Simulation summary

[transition-state theory on ωB97M-V//r2SCAN+rVV10] methylated amorphous SiO2 (a model of SiOCH), with 2.8 Si-CH3 and 1.4 OH per nm², reaction O-H* + HfCpCl3 → O-Hf(C5H5)Cl2* + HCl (HfCpCl3 = trichloro(cyclopentadienyl)hafnium), 1.45 nm² cell, gas at 10 Pa (remark: r2SCAN+rVV10 missed its lab check on sticking probabilities; one patch of a glass that a learned potential made; the slab may have a lower form): base-10 logarithm of the per-site net rate in s⁻¹ at 150 °C, assuming no competing reactions = 1.9, base-10 logarithm of the per-site net rate in s⁻¹ at 250 °C, assuming no competing reactions = 1.1, base-10 logarithm of the per-site net rate in s⁻¹ at 350 °C, assuming no competing reactions = 0.7, base-10 logarithm of the per-site net rate in s⁻¹ at 450 °C, assuming no competing reactions = 0.3